Calculated properties

Calculations on Nb substituting for Ta in TaMnPt2 (P4/mmm) (1 in 8) with r²SCAN+rVV10 (remark: doubtful: the average over energy may be far from the value at the Fermi level itself, and can even change the other way) yield a N(E) within ~0.4 eV of E_F of 0.380 states/eV per atom and a spin polarization near E_F of -41.29 %.